Relaxed structures from a DFT study of these cases:
- Fe on Ga's site with added H near the interface of amorphous SiO2 on amorphous InGaZnO4 (model 2)
- Fe on Ga's site near the interface of amorphous SiO2 on amorphous InGaZnO4 (model 2)

They can include metastable forms and reference structures, such as a clean host or a free molecule. Learned potentials proposed many of the starting structures, and made any amorphous part.

A periodic cell (FeGa19HIn20O150Si35Zn20, charge +3, net moment 1 μB), relaxed in r2SCAN:
246
Lattice="11 0 0 0 11 0 0 0 26.7144" pbc="T T T"
O 4.73 3.111 0.009
In 8.255 5.662 0.021
O 1.286 6.961 0.108
In 10.955 9.137 0.109
Zn 8.952 1.183 0.23
O 6.944 1.385 0.213
O 3.597 9.149 0.159
Zn 10.686 3.454 0.584
O 7.216 3.878 0.593
O 6.637 6.847 0.725
O 6.777 9.432 0.899
Zn 5.825 0.075 0.96
O 9.694 10.609 1.022
Ga 2.542 10.572 1.108
Zn 2.783 7.694 1.202
O 9.882 7.918 1.45
Zn 2.339 2.619 1.69
Zn 10.998 6.337 1.668
O 9.53 2.429 1.831
O 3.877 6.289 1.762
O 1.523 9.155 1.817
O 4.191 0.1 1.859
O 0.964 4.182 1.955
O 1.564 0.9 2.118
O 9.117 5.402 2.059
In 8.495 9.283 2.251
Zn 10.495 0.766 2.481
In 5.693 6.691 2.594
In 7.926 3.487 2.678
O 3.362 3.358 3.1
O 1.179 6.755 3.221
In 2.767 5.337 3.268
O 7.449 7.741 3.365
O 6.588 2.099 3.473
Ga 4.516 10.285 3.523
O 6.803 5.157 3.632
Ga 1.567 8.539 3.626
O 8.917 10.857 3.589
Ga 8.53 6.165 3.674
In 0.118 3.583 3.764
O 3.49 8.756 3.752
O 6.32 10.248 3.791
Zn 4.766 2.441 4
Zn 1.894 0.725 4.113
O 0.233 1.64 4.348
O 9.254 4.064 4.42
O 4.426 6.283 4.435
O 3.78 0.663 4.529
Ga 7.343 0.713 4.463
O 0.886 9.959 4.622
Zn 6.864 8.748 5.088
Zn 10.083 0.115 5.191
O 1.553 4.625 5.169
O 9.405 6.752 5.206
Ga 5.793 5.245 5.34
Ga 3.748 7.756 5.491
O 8.623 1.351 5.714
O 4.654 3.71 5.658
O 1.819 7.78 5.666
O 6.646 6.874 6.006
O 4.985 9.091 6.028
In 0.321 6.317 6.146
O 6.146 1.002 6.249
Ga 2.843 3.668 6.196
O 8.23 9.607 6.192
O 7.233 4.42 6.377
In 9.155 3.217 6.465
Ga 1.102 9.454 6.487
In 4.272 0.142 6.56
O 2.616 1.85 6.638
Ga 8.248 6.053 6.637
O 0.02 10.946 6.94
Zn 6.238 2.814 7.034
O 4.069 6.675 7.051
Zn 7.801 0.368 7.328
O 9.822 5.161 7.263
O 2.653 9.983 7.376
Ga 0.992 1.366 7.498
Zn 5.687 7.749 7.497
O 10.844 8.333 7.487
O 10.912 2.829 7.589
Ga 9.021 8.793 7.6
O 2.62 4.19 7.972
O 7.934 2.304 8.137
O 8.201 7.173 8.196
O 1.151 6.228 8.252
Ga 3.023 6.031 8.363
O 5.147 3.45 8.514
Zn 0.409 4.409 8.57
O 4.498 0.693 8.741
Zn 3.319 2.412 8.719
O 8.349 10.027 8.846
O 5.451 8.73 9.076
O 1.684 1.372 9.241
Ga 0.663 7.837 9.245
In 3.6 9.722 9.219
O 6.894 5.021 9.444
O 2.68 7.742 9.648
Ga 8.723 6.142 9.718
Ga 8.476 2.741 9.816
O 4.254 5.718 9.811
Fe 5.438 4.419 9.878
Zn 9.826 10.529 10.026
O 0.541 9.576 10.076
O 9.326 4.402 10.214
O 10.262 7.135 10.19
O 9.786 1.492 10.283
In 7.005 8.96 10.39
Ga 0.532 1.983 10.509
In 5.077 1.188 10.724
O 4.041 3.063 10.68
O 0.991 3.823 10.703
O 7.143 2.239 11.064
O 7.838 7.085 11.101
Ga 3.693 7.144 11.207
O 3.542 10.612 11.167
O 6.129 10.573 11.469
Ga 2.646 3.916 11.571
O 8.75 9.744 11.556
O 5.745 4.797 11.808
In 1.567 10.16 11.787
Zn 10.477 4.692 11.855
O 5.295 7.887 11.936
O 0.904 1.149 12.093
H 4.815 4.966 12.088
O 3.196 5.6 12.201
In 9.668 7.941 12.188
In 7.708 0.466 12.403
O 2.687 8.264 12.367
Zn 6.875 3.375 12.747
O 10.819 6.31 12.76
In 6.728 6.492 12.818
In 4.341 9.581 12.978
O 2.504 3.389 13.307
Zn 1.366 7.176 13.322
O 0.291 9.066 13.343
O 6.058 1.808 13.424
O 8.012 4.776 13.441
O 10.285 3.555 13.57
O 9.057 0.867 13.792
O 8.241 7.584 13.805
O 2.402 10.523 13.826
In 0.832 2.134 13.897
In 3.309 5.025 14.319
O 5.531 10.488 14.332
O 5.219 6.138 14.365
Si 9.115 4.183 14.541
Si 1.103 9.887 14.532
Si 5.533 1.032 14.784
O 0.131 0.102 15.022
Si 9.479 0.073 15.117
O 2.084 6.513 15.104
O 4.071 1.601 15.206
O 8.823 9.62 15.227
O 8.221 3.099 15.343
Si 8.155 8.165 15.323
O 3.993 8.202 15.502
Si 5.26 7.181 15.647
O 1.582 2.618 15.683
O 9.741 5.131 15.704
O 6.57 8.085 15.673
O 1.426 8.938 15.784
O 6.536 1.279 16.036
Si 2.508 7.78 16.072
Si 3.083 2.446 16.152
O 3.806 4.012 16.177
O 9.131 0.885 16.448
Si 7.938 1.967 16.468
O 8.899 7.385 16.503
O 5.038 6.234 16.93
Si 9.329 5.935 17.072
Si 4.595 4.77 17.452
O 2.603 7.537 17.636
O 3.066 1.931 17.654
O 8.107 5.205 17.843
O 5.862 3.906 17.853
O 7.995 2.558 17.957
O 10.495 6.172 18.158
O 0.675 0.794 18.436
Si 7.354 3.93 18.498
O 3.586 4.864 18.674
Si 1.948 1.775 18.813
Si 2.564 7.93 19.218
O 1.353 3.2 19.276
O 9.822 9.782 19.297
O 2.962 9.47 19.463
Si 10.806 0.057 19.609
Si 10.818 6.553 19.716
O 1.099 7.53 19.733
O 2.849 1.097 19.974
O 7.341 3.926 20.101
O 3.617 7.054 20.054
Si 3.75 5.46 20.189
O 9.88 1.136 20.41
O 0.08 5.157 20.51
O 9.668 7.428 20.46
Si 2.529 10.618 20.535
Si 9.265 8.987 20.646
Si 1.209 4.002 20.677
O 0.933 10.514 20.654
O 5.204 5.214 20.768
O 7.679 9.027 21.023
O 2.602 4.747 21.059
Si 6.48 4.462 21.371
O 0.932 2.885 21.815
Si 9.36 0.582 21.853
O 9.801 9.972 21.885
O 7.741 0.515 21.981
O 3.187 10.502 21.976
O 7.356 5.511 22.2
O 5.927 3.253 22.292
Si 7.224 9.98 22.282
O 5.634 9.828 22.364
O 10.005 1.518 23.001
Si 4.39 10.603 23.017
Si 0.427 2.271 23.207
O 4.893 1.087 23.396
O 9.593 4.952 23.436
O 8.848 7.372 23.41
Si 8.24 5.865 23.495
Si 5.336 2.61 23.63
O 7.817 9.68 23.78
O 1.361 1.213 24.042
O 3.971 3.333 24.206
O 0.463 3.477 24.285
O 0.898 6.016 24.404
Si 8.871 8.628 24.425
O 3.845 9.901 24.364
Si 10.744 4.884 24.536
O 6.457 2.776 24.809
O 7.46 5.592 24.86
O 10.299 9.163 24.893
O 3.132 7.361 24.976
O 5.574 8.296 25.434
Si 4 8.677 25.376
Si 2.031 6.303 25.517
Si 1.17 1.247 25.657
Si 3.463 3.465 25.725
O 8.177 8.091 25.843
O 2.764 4.898 25.962
O 10.175 4.907 26.094
O 10.747 1.8 26.209
O 2.357 2.323 26.279
O 1.491 10.784 26.283
Si 6.336 2.839 26.422
Si 6.723 8.203 26.539

A periodic cell (FeGa19In20O150Si35Zn20, charge +2, net moment 3 μB), relaxed in HSE06:
245
Lattice="11 0 0 0 11 0 0 0 26.7144" pbc="T T T"
In 8.227 5.615 0.011
O 1.305 6.94 0.092
O 3.573 9.15 0.115
In 10.942 9.165 0.11
Zn 8.928 1.175 0.21
O 6.909 1.359 0.172
Zn 10.662 3.445 0.596
O 7.191 3.852 0.58
O 6.655 6.838 0.72
Zn 5.814 0.043 0.946
O 6.79 9.413 0.899
O 9.685 10.615 1.016
Ga 2.534 10.574 1.105
Zn 2.78 7.696 1.189
O 9.901 7.946 1.455
Zn 2.322 2.64 1.713
Zn 0.001 6.35 1.658
O 9.46 2.412 1.775
O 3.91 6.328 1.781
O 1.526 9.157 1.809
O 4.191 0.049 1.858
O 0.926 4.152 1.967
O 9.102 5.415 2.039
O 1.577 0.906 2.104
In 8.506 9.289 2.257
Zn 10.469 0.801 2.48
In 5.719 6.704 2.6
In 7.931 3.487 2.689
O 3.381 3.402 3.082
O 1.228 6.76 3.171
In 2.814 5.371 3.291
O 7.455 7.752 3.36
O 6.587 2.115 3.47
Ga 4.511 10.29 3.547
O 6.813 5.17 3.625
Ga 1.572 8.541 3.629
O 8.905 10.857 3.584
Ga 8.534 6.171 3.666
In 0.163 3.624 3.824
O 3.479 8.771 3.775
O 6.314 10.264 3.804
Zn 4.762 2.464 4.026
Zn 1.88 0.714 4.109
O 0.22 1.655 4.289
O 9.267 4.054 4.394
O 3.774 0.676 4.529
Ga 7.329 0.732 4.469
O 4.438 6.31 4.45
O 0.882 9.959 4.617
Zn 6.864 8.767 5.107
Zn 10.078 0.132 5.193
O 1.569 4.656 5.172
O 9.412 6.742 5.191
Ga 5.804 5.253 5.338
Ga 3.737 7.779 5.516
O 8.618 1.363 5.699
O 4.658 3.743 5.65
O 1.794 7.783 5.652
O 6.635 6.881 6.01
O 4.986 9.112 6.023
Ga 2.857 3.698 6.214
In 0.319 6.337 6.2
O 8.242 9.616 6.206
O 6.135 1.042 6.261
O 7.244 4.43 6.362
In 9.139 3.225 6.453
Ga 1.103 9.479 6.493
In 4.268 0.175 6.571
O 2.604 1.881 6.605
Ga 8.238 6.069 6.629
O 0.059 10.996 6.919
Zn 6.232 2.861 7.127
O 4.027 6.73 7.085
O 9.804 5.179 7.226
Zn 7.792 0.383 7.327
O 2.674 9.965 7.358
Ga 0.996 1.437 7.5
O 10.919 2.899 7.546
Zn 5.667 7.758 7.51
O 10.848 8.358 7.495
Ga 9.018 8.804 7.626
O 2.713 4.221 7.966
O 7.971 2.311 8.131
O 8.201 7.18 8.185
O 1.113 6.2 8.288
Ga 3.003 6.034 8.397
O 4.474 0.683 8.718
O 5.249 3.383 8.711
Zn 0.156 4.472 8.682
Zn 3.345 2.491 8.762
O 8.347 10.036 8.857
O 5.455 8.767 9.077
O 1.696 1.44 9.226
In 3.591 9.718 9.214
Ga 0.642 7.84 9.271
O 6.858 5.088 9.503
O 2.661 7.735 9.644
Ga 8.653 6.173 9.748
Ga 8.489 2.73 9.819
O 4.242 5.734 9.874
O 9.372 4.422 10.132
Fe 5.442 4.454 10.059
O 0.534 9.59 10.077
Zn 9.811 10.544 10.06
O 10.216 7.163 10.194
O 9.832 1.514 10.252
In 6.978 8.988 10.415
Ga 0.57 2.002 10.531
In 5.083 1.213 10.657
O 4.013 3.063 10.75
O 0.99 3.825 10.78
O 7.178 2.193 11.064
O 7.815 7.134 11.122
O 3.519 10.642 11.129
Ga 3.675 7.138 11.232
O 6.089 10.602 11.467
Ga 2.669 3.978 11.62
O 8.71 9.765 11.572
O 5.734 4.768 11.831
In 1.561 10.164 11.786
Zn 10.486 4.699 11.889
O 5.268 7.894 11.934
O 0.91 1.152 12.108
O 2.907 5.728 12.224
In 9.617 7.962 12.228
O 2.686 8.328 12.349
In 7.66 0.472 12.439
Zn 6.813 3.397 12.715
O 10.753 6.339 12.771
In 6.666 6.431 12.77
In 4.336 9.623 12.921
Zn 1.399 7.101 13.233
O 0.278 9.084 13.307
O 2.574 3.414 13.351
O 6.109 1.8 13.464
O 8.019 4.73 13.485
O 10.299 3.515 13.58
O 9.009 0.797 13.835
O 8.146 7.568 13.805
O 2.386 10.535 13.825
In 0.893 2.148 13.894
In 3.416 5.069 14.257
O 5.508 10.484 14.313
O 5.239 6.188 14.396
Si 1.09 9.874 14.508
Si 9.122 4.125 14.554
Si 5.546 1.016 14.793
O 0.124 0.079 15.029
Si 9.481 0.015 15.139
O 2.132 6.502 15.064
O 4.098 1.608 15.215
Si 8.134 8.124 15.329
O 8.88 9.539 15.251
O 8.266 3.038 15.39
O 3.994 8.22 15.551
O 1.596 2.567 15.7
O 9.773 5.062 15.718
Si 5.264 7.216 15.686
O 1.413 8.91 15.749
O 6.568 8.122 15.752
Si 2.499 7.762 16.042
O 6.54 1.227 16.058
Si 3.108 2.461 16.142
O 3.817 4.026 16.16
O 9.117 0.798 16.487
Si 7.945 1.9 16.489
O 8.867 7.298 16.483
O 5.049 6.238 16.949
Si 9.349 5.878 17.064
Si 4.614 4.764 17.433
O 2.557 7.508 17.611
O 3.103 1.964 17.654
O 5.888 3.902 17.812
O 8.166 5.132 17.874
O 7.975 2.488 17.983
O 10.513 6.168 18.142
O 0.712 0.796 18.419
Si 7.359 3.88 18.492
O 3.628 4.835 18.678
Si 1.983 1.777 18.796
Si 2.564 7.913 19.181
O 1.375 3.187 19.283
O 9.854 9.784 19.265
O 2.966 9.452 19.424
Si 10.838 0.057 19.58
Si 10.831 6.545 19.695
O 1.116 7.512 19.737
O 2.882 1.078 19.945
O 3.633 7.05 20.01
O 7.305 3.893 20.095
Si 3.764 5.461 20.175
O 9.907 1.133 20.377
O 9.686 7.432 20.431
O 0.084 5.149 20.491
Si 2.553 10.601 20.497
Si 9.29 8.99 20.606
O 0.958 10.513 20.629
Si 1.221 4.005 20.668
O 5.2 5.23 20.8
O 2.604 4.767 21.043
O 7.706 9.033 20.98
Si 6.469 4.445 21.367
Si 9.383 0.581 21.813
O 0.951 2.901 21.818
O 9.82 9.973 21.845
O 7.767 0.512 21.941
O 3.221 10.479 21.931
O 7.363 5.476 22.195
Si 7.258 9.978 22.245
O 5.908 3.236 22.28
O 5.67 9.826 22.327
O 10.017 1.517 22.962
Si 4.415 10.578 22.98
Si 0.43 2.274 23.196
O 4.901 1.061 23.382
O 9.593 4.955 23.436
O 8.833 7.364 23.394
Si 8.237 5.856 23.487
Si 5.325 2.589 23.615
O 7.849 9.682 23.741
O 1.352 1.215 24.035
O 3.955 3.299 24.186
O 0.443 3.47 24.279
O 3.868 9.858 24.311
O 0.898 5.998 24.401
Si 8.873 8.617 24.41
Si 10.736 4.878 24.539
O 6.441 2.772 24.792
O 7.457 5.591 24.849
O 3.138 7.342 24.947
O 10.302 9.131 24.891
O 5.572 8.282 25.445
Si 4 8.658 25.353
Si 2.039 6.292 25.502
Si 1.16 1.255 25.65
Si 3.455 3.449 25.704
O 8.17 8.098 25.82
O 2.784 4.891 25.933
O 10.157 4.901 26.087
O 10.737 1.8 26.193
O 2.343 2.329 26.262
O 1.482 10.795 26.276
Si 6.316 2.818 26.405
Si 6.731 8.191 26.537
O 4.716 3.093 26.698

A periodic cell (FeGa19In20O150Si35Zn20, charge +2, net moment 5 μB), relaxed in HSE06:
245
Lattice="11 0 0 0 11 0 0 0 26.7144" pbc="T T T"
In 8.225 5.61 0.012
O 1.308 6.936 0.09
O 3.57 9.142 0.11
In 10.946 9.153 0.109
Zn 8.925 1.161 0.204
O 6.908 1.352 0.164
Zn 10.652 3.436 0.595
O 7.188 3.846 0.576
O 6.653 6.832 0.719
Zn 5.815 0.037 0.941
O 6.789 9.405 0.899
O 9.685 10.603 1.014
Ga 2.533 10.569 1.099
Zn 2.783 7.69 1.189
O 9.904 7.931 1.453
Zn 2.309 2.64 1.703
Zn 0.004 6.333 1.655
O 9.451 2.398 1.768
O 3.914 6.324 1.787
O 1.525 9.153 1.803
O 4.192 0.037 1.852
O 0.913 4.15 1.969
O 9.096 5.405 2.04
O 1.575 0.902 2.097
In 8.507 9.272 2.252
Zn 10.468 0.796 2.472
In 5.724 6.696 2.603
In 7.932 3.482 2.685
O 3.37 3.398 3.075
O 1.23 6.754 3.167
In 2.816 5.369 3.295
O 7.459 7.739 3.365
O 6.586 2.103 3.458
Ga 4.508 10.275 3.54
O 6.81 5.162 3.629
Ga 1.568 8.535 3.622
O 8.898 10.845 3.577
Ga 8.54 6.154 3.675
In 0.17 3.622 3.837
O 3.474 8.757 3.767
O 6.31 10.249 3.803
Zn 4.76 2.456 3.995
Zn 1.875 0.712 4.102
O 0.21 1.647 4.28
O 9.269 4.053 4.391
O 3.773 0.673 4.507
Ga 7.326 0.719 4.457
O 4.436 6.298 4.46
O 0.882 9.956 4.608
Zn 6.865 8.758 5.111
Zn 10.061 0.12 5.181
O 1.58 4.651 5.182
O 9.415 6.733 5.2
Ga 5.803 5.245 5.345
Ga 3.726 7.767 5.516
O 4.668 3.714 5.638
O 8.603 1.357 5.693
O 1.785 7.784 5.657
O 6.623 6.881 6.029
O 4.966 9.114 6.013
Ga 2.864 3.671 6.206
In 0.325 6.334 6.24
O 8.245 9.595 6.213
O 6.125 1.019 6.256
O 7.253 4.428 6.347
In 4.25 0.185 6.547
In 9.129 3.222 6.451
Ga 1.097 9.477 6.484
O 2.57 1.857 6.575
Ga 8.235 6.071 6.63
O 0.025 10.977 6.906
Zn 6.233 2.824 7.083
O 4.007 6.74 7.098
O 9.795 5.186 7.249
Zn 7.796 0.371 7.334
O 2.658 10.018 7.348
Ga 0.958 1.422 7.476
O 10.93 2.916 7.502
Zn 5.633 7.789 7.507
O 10.855 8.348 7.506
Ga 9.018 8.798 7.646
O 2.792 4.165 7.972
O 7.941 2.301 8.122
O 8.198 7.161 8.205
O 1.143 6.17 8.311
Ga 3.023 5.999 8.422
O 5.359 3.82 8.55
O 4.471 0.808 8.715
Zn 0.145 4.462 8.702
Zn 3.254 2.434 8.78
O 8.327 10.031 8.86
O 5.442 8.839 9.054
O 1.614 1.413 9.217
In 3.565 9.767 9.207
Ga 0.673 7.902 9.28
O 7.084 4.646 9.634
O 2.586 7.89 9.644
Ga 8.759 6.176 9.736
Ga 8.384 2.845 9.817
O 4.123 5.816 9.932
O 9.501 4.45 10.13
O 0.468 9.661 10.091
Zn 9.755 10.605 10.072
Fe 5.42 4.461 10.169
O 10.248 7.221 10.203
O 9.748 1.587 10.26
In 6.946 8.948 10.436
Ga 0.502 2.011 10.531
O 4.032 3.054 10.642
In 5.09 1.19 10.697
O 1.032 3.81 10.782
O 7.131 2.173 11.088
O 7.8 7.062 11.082
O 3.513 10.682 11.123
Ga 3.641 7.154 11.211
O 6.073 10.571 11.503
Ga 2.708 4.001 11.592
O 8.673 9.744 11.571
In 1.55 10.175 11.771
Zn 10.539 4.702 11.908
O 5.685 4.763 11.926
O 5.274 7.894 11.919
O 0.872 1.152 12.095
In 9.63 7.975 12.224
O 2.867 5.744 12.259
In 7.656 0.463 12.443
O 2.694 8.348 12.355
Zn 6.814 3.386 12.767
In 6.671 6.435 12.785
O 10.756 6.351 12.78
In 4.344 9.626 12.916
Zn 1.412 7.097 13.244
O 2.67 3.372 13.306
O 0.279 9.093 13.302
O 6.095 1.782 13.478
O 8.043 4.721 13.484
O 10.336 3.516 13.584
O 9.007 0.79 13.834
O 8.149 7.578 13.793
O 2.38 10.563 13.809
In 0.949 2.146 13.869
In 3.438 5.06 14.245
O 5.496 10.469 14.338
O 5.254 6.195 14.41
Si 1.096 9.883 14.498
Si 9.149 4.115 14.553
Si 5.544 1 14.813
O 0.134 0.085 15.032
Si 9.492 0.016 15.137
O 2.153 6.495 15.068
O 4.1 1.596 15.241
O 8.898 9.535 15.25
Si 8.147 8.125 15.324
O 8.28 3.028 15.38
O 4.008 8.223 15.565
O 1.617 2.614 15.674
O 9.792 5.048 15.725
Si 5.278 7.223 15.699
O 1.431 8.911 15.73
O 6.585 8.125 15.759
Si 2.51 7.761 16.04
O 6.548 1.225 16.067
Si 3.117 2.476 16.147
O 3.841 4.032 16.159
O 9.125 0.793 16.488
Si 7.957 1.898 16.488
O 8.886 7.288 16.466
O 5.067 6.246 16.965
Si 9.362 5.873 17.062
Si 4.627 4.771 17.437
O 2.553 7.511 17.611
O 3.088 1.98 17.657
O 5.897 3.902 17.819
O 8.174 5.136 17.873
O 7.99 2.493 17.979
O 10.521 6.168 18.145
O 0.705 0.805 18.419
Si 7.371 3.883 18.493
O 3.632 4.836 18.675
Si 1.974 1.786 18.801
Si 2.565 7.916 19.18
O 1.366 3.194 19.289
O 9.848 9.789 19.263
O 2.965 9.457 19.42
Si 10.832 0.061 19.578
Si 10.834 6.55 19.698
O 1.117 7.518 19.741
O 2.875 1.083 19.946
O 3.635 7.053 20.008
O 7.314 3.893 20.096
Si 3.767 5.464 20.172
O 9.903 1.136 20.378
O 9.685 7.436 20.429
O 0.085 5.158 20.501
Si 2.549 10.603 20.494
Si 9.288 8.993 20.604
O 0.954 10.515 20.624
Si 1.221 4.013 20.674
O 5.205 5.231 20.793
O 2.608 4.769 21.043
O 7.704 9.034 20.98
Si 6.472 4.444 21.364
Si 9.38 0.582 21.814
O 0.951 2.908 21.823
O 9.819 9.975 21.844
O 7.764 0.512 21.945
O 3.218 10.473 21.927
O 7.364 5.474 22.196
Si 7.256 9.977 22.246
O 5.906 3.236 22.275
O 5.668 9.824 22.329
O 10.015 1.519 22.963
Si 4.412 10.576 22.977
Si 0.429 2.274 23.197
O 4.895 1.061 23.373
O 9.592 4.948 23.438
O 8.835 7.358 23.396
Si 8.237 5.85 23.488
Si 5.322 2.587 23.609
O 7.85 9.677 23.741
O 1.351 1.212 24.032
O 3.953 3.297 24.183
O 0.443 3.466 24.285
O 3.867 9.857 24.31
O 0.897 5.994 24.401
Si 8.874 8.612 24.41
Si 10.735 4.875 24.541
O 6.438 2.767 24.786
O 7.456 5.586 24.849
O 3.139 7.337 24.94
O 10.302 9.126 24.891
Si 3.999 8.654 25.348
O 5.571 8.279 25.443
Si 2.041 6.288 25.498
Si 1.158 1.25 25.647
Si 3.454 3.445 25.701
O 8.169 8.093 25.82
O 2.785 4.888 25.933
O 10.157 4.898 26.09
O 10.735 1.791 26.192
O 2.34 2.326 26.259
O 1.483 10.79 26.271
Si 6.315 2.812 26.4
Si 6.73 8.185 26.535
O 4.715 3.085 26.694

A periodic cell (FeGa19In20O150Si35Zn20, charge +1, net moment 4 μB), relaxed in HSE06:
245
Lattice="11 0 0 0 11 0 0 0 26.7144" pbc="T T T"
In 8.216 5.619 0.023
O 1.299 6.943 0.083
O 3.546 9.136 0.113
In 10.941 9.155 0.117
Zn 8.916 1.157 0.211
O 6.899 1.353 0.158
Zn 10.633 3.435 0.601
O 7.176 3.85 0.569
O 6.641 6.842 0.718
O 6.792 9.418 0.9
Zn 5.824 0.053 0.989
O 9.681 10.603 1.017
Ga 2.524 10.573 1.109
Zn 2.759 7.689 1.213
O 9.885 7.926 1.438
Zn 2.288 2.649 1.717
Zn 10.989 6.331 1.66
O 9.426 2.395 1.759
O 3.908 6.325 1.781
O 1.505 9.162 1.807
O 4.183 0.031 1.858
O 0.888 4.151 1.964
O 9.081 5.408 2.033
O 1.569 0.908 2.097
In 8.505 9.271 2.269
Zn 10.45 0.801 2.488
In 5.712 6.707 2.61
In 7.911 3.477 2.688
O 3.377 3.414 3.05
O 1.236 6.767 3.138
In 2.818 5.378 3.31
O 6.563 2.097 3.445
O 7.45 7.737 3.364
O 6.792 5.16 3.623
Ga 1.554 8.543 3.638
Ga 4.5 10.28 3.556
O 8.891 10.846 3.584
Ga 8.524 6.14 3.684
In 0.157 3.643 3.849
O 3.459 8.768 3.765
O 6.306 10.255 3.791
Zn 4.743 2.472 4.021
Zn 1.868 0.727 4.118
O 0.2 1.662 4.261
O 9.245 4.072 4.375
O 3.768 0.681 4.511
Ga 7.298 0.731 4.481
O 4.431 6.325 4.452
O 0.863 9.973 4.607
Zn 6.856 8.766 5.117
Zn 10.058 0.135 5.193
O 1.567 4.672 5.154
O 9.396 6.75 5.194
Ga 5.783 5.249 5.348
Ga 3.715 7.787 5.525
O 4.622 3.754 5.62
O 1.767 7.795 5.631
O 8.606 1.374 5.675
O 6.612 6.883 6.017
O 4.967 9.125 6.005
O 6.132 1.043 6.242
Ga 2.834 3.697 6.219
In 0.3 6.362 6.244
O 8.231 9.608 6.221
O 7.228 4.432 6.352
In 9.126 3.228 6.456
Ga 1.079 9.496 6.491
In 4.249 0.206 6.566
O 2.584 1.871 6.552
Ga 8.216 6.072 6.64
O 0.041 0.013 6.912
O 3.991 6.744 7.089
Zn 6.253 2.847 7.162
O 9.782 5.186 7.22
Zn 7.805 0.389 7.34
O 2.658 9.988 7.328
O 10.955 2.937 7.445
Ga 0.993 1.452 7.487
Zn 5.633 7.772 7.51
O 10.829 8.367 7.487
Ga 8.99 8.789 7.657
O 2.653 4.215 7.96
O 7.99 2.298 8.118
O 8.17 7.159 8.207
O 1.11 6.219 8.296
Ga 3.003 6.024 8.434
O 5.211 3.487 8.634
O 4.461 0.708 8.701
Zn 0.172 4.468 8.669
Zn 3.345 2.533 8.798
O 8.326 10.041 8.864
O 5.445 8.796 9.068
O 1.669 1.479 9.213
In 3.566 9.734 9.197
Ga 0.639 7.887 9.283
O 2.59 7.847 9.635
O 7.22 4.674 9.668
Ga 8.396 2.919 9.81
Ga 8.666 6.101 9.758
O 4.168 5.777 9.888
Fe 5.51 4.403 10.085
O 9.622 4.444 10.103
O 0.48 9.655 10.076
Zn 9.771 10.634 10.06
O 9.775 1.61 10.244
O 10.19 7.221 10.178
In 6.964 8.959 10.431
Ga 0.533 2.027 10.533
In 5.099 1.176 10.652
O 4.057 3.006 10.751
O 1.089 3.8 10.843
O 7.159 2.168 11.074
O 7.809 7.101 11.11
O 3.519 10.658 11.114
Ga 3.682 7.117 11.187
O 6.086 10.576 11.497
Ga 2.761 3.971 11.64
O 8.7 9.768 11.566
In 1.56 10.164 11.765
Zn 10.593 4.708 11.889
O 5.711 4.771 11.884
O 5.282 7.887 11.919
O 0.881 1.141 12.097
In 9.627 7.966 12.196
O 2.91 5.733 12.262
O 2.708 8.331 12.327
In 7.687 0.492 12.408
Zn 6.795 3.391 12.727
In 6.676 6.42 12.77
O 10.772 6.356 12.77
In 4.361 9.623 12.883
Zn 1.431 7.103 13.214
O 0.291 9.084 13.301
O 2.669 3.388 13.374
O 6.134 1.778 13.49
O 8.037 4.708 13.497
O 10.343 3.513 13.587
O 9.001 0.781 13.849
O 8.155 7.569 13.8
O 2.394 10.549 13.807
In 0.951 2.148 13.869
In 3.455 5.085 14.253
O 5.485 10.46 14.337
O 5.269 6.203 14.424
Si 9.15 4.104 14.549
Si 1.107 9.879 14.493
Si 5.563 0.99 14.805
O 0.141 0.077 15.029
Si 9.501 0.005 15.141
O 2.157 6.506 15.068
O 4.126 1.6 15.247
Si 8.156 8.116 15.325
O 8.917 9.521 15.269
O 8.298 3.021 15.401
O 4.018 8.224 15.594
O 1.614 2.558 15.697
O 9.798 5.039 15.725
Si 5.291 7.226 15.711
O 1.44 8.922 15.741
O 6.597 8.128 15.779
Si 2.514 7.767 16.042
O 6.563 1.198 16.072
Si 3.125 2.466 16.141
O 3.834 4.033 16.167
O 9.14 0.779 16.499
Si 7.967 1.879 16.49
O 8.885 7.276 16.477
O 5.078 6.241 16.975
Si 9.365 5.859 17.059
Si 4.629 4.766 17.437
O 2.545 7.503 17.616
O 3.109 1.982 17.662
O 5.896 3.894 17.826
O 8.184 5.116 17.88
O 7.983 2.472 17.987
O 10.522 6.158 18.148
O 0.715 0.801 18.416
Si 7.372 3.866 18.491
O 3.636 4.834 18.679
Si 1.985 1.784 18.792
Si 2.561 7.912 19.18
O 1.371 3.19 19.288
O 9.853 9.786 19.261
O 2.964 9.452 19.422
Si 10.836 0.06 19.571
Si 10.833 6.545 19.696
O 1.114 7.516 19.748
O 2.878 1.08 19.946
O 3.629 7.051 20.014
O 7.312 3.885 20.098
Si 3.769 5.462 20.173
O 9.905 1.134 20.369
O 9.683 7.432 20.428
O 0.089 5.154 20.503
Si 2.549 10.601 20.492
Si 9.289 8.991 20.6
O 0.954 10.514 20.623
Si 1.225 4.007 20.672
O 5.207 5.236 20.796
O 2.611 4.764 21.044
O 7.704 9.034 20.976
Si 6.47 4.441 21.363
Si 9.38 0.582 21.805
O 0.952 2.901 21.82
O 9.818 9.976 21.839
O 7.763 0.512 21.932
O 3.218 10.47 21.926
O 7.362 5.468 22.198
Si 7.256 9.979 22.242
O 5.896 3.234 22.272
O 5.668 9.825 22.328
O 10.01 1.521 22.953
Si 4.409 10.573 22.979
Si 0.425 2.274 23.196
O 4.889 1.061 23.37
O 9.592 4.957 23.433
O 8.822 7.364 23.392
Si 8.234 5.853 23.49
Si 5.313 2.588 23.609
O 7.852 9.686 23.735
O 1.341 1.211 24.031
O 3.945 3.297 24.179
O 0.437 3.469 24.276
O 3.86 9.855 24.309
O 0.895 5.994 24.398
Si 8.867 8.616 24.412
Si 10.731 4.878 24.542
O 6.432 2.768 24.782
O 7.457 5.587 24.852
O 3.136 7.338 24.932
O 10.297 9.123 24.893
O 5.563 8.293 25.448
Si 3.988 8.656 25.357
Si 2.036 6.293 25.499
Si 1.149 1.252 25.649
Si 3.444 3.446 25.7
O 8.155 8.1 25.813
O 2.781 4.892 25.927
O 10.147 4.898 26.084
O 10.723 1.794 26.183
O 2.328 2.332 26.251
O 1.478 10.794 26.271
Si 6.308 2.812 26.397
Si 6.722 8.198 26.541
O 4.707 3.084 26.685
